ZrVN (P3m1) was studied in GGA-PBEsol (remark: without LO-TO splitting), where its top optical phonon equals 540 cm-1. Within r²SCAN, MgCdPb4S2Se4 (Cm) is found to have a volume of 28 Å³/atom. Li3GaI4 (I4/mmm) was studied in r²SCAN, where its mean electron mass equals 0.25 m_e. cubic cadmium(II) sulfide (F-43m) (ε_[001] = +0.5%, uniaxial) was studied in LAK, where its energy relative to the unstrained cell equals 0.023 meV/atom and its uniaxial stress, positive in tension equals 0.117 GPa. CdHg4STe4 (Imm2) (in the unit cell of MgHg4STe4) was studied in r²SCAN, where its mean distance to the nearest neighbour equals 2.751 Å and its mean distance from the Cd site to its 4 nearest neighbours equals 2.700 Å. MgCN2 (R-3m) (-2% uniaxial strain along [11-20]) was studied in r²SCAN, where its energy relative to the unstrained cell equals 2.102 meV/atom and its uniaxial stress, positive in tension equals -2.866 GPa. Within LDA, SrCaP (P2/m) is found to have a volume of 36 Å³/atom. Within r²SCAN, ScIrPdIn (I-4m2) (remark: without LO-TO splitting) is found to have a top optical phonon of 249 cm-1. Within r²SCAN, MgTlO6Cl (P312) (remark: without LO-TO splitting) is found to have a top optical phonon of 703 cm-1. ScNbP2 (R3m) was studied in GGA-PBEsol, where its density of states within about 0.2 eV of the Fermi level equals 0.099 states/eV per atom, its shear modulus (Hill average) equals 88.34 GPa, its Young's modulus (Hill average) equals 220.0 GPa, its elastic constant C11 equals 235.0 GPa, its elastic constant C12 equals 81.78 GPa and its elastic constant C13 equals 103.1 GPa. Within r²SCAN, Ag10PtAu (Fmmm) (biaxially strained by +3% in the (100) plane) is found to have a volume of 18 Å³/atom. barium aluminum niobate (Fm-3m) was studied in MACE-MPA-0 (machine-learned potential), where its bulk modulus equals 159 GPa.